Simulation summary

Formula; Symmetry; Case; Method; Surface formation energy [J m⁻²]
tetragonal InRuSc₂; P4/mmm; (001) slab; r2SCAN+rVV10; 1.34
C15 Pt₂Y; -; (100) slab; GGA-PBE; 1.37
hexagonal Ni₂Ac; P6/mmm; (10-11) slab, NSP calculation; GGA-PBE; 0.90
orthorhombic TlF (thallium(I) fluoride); Pbcm; (101) slab; r2SCAN+rVV10; 0.29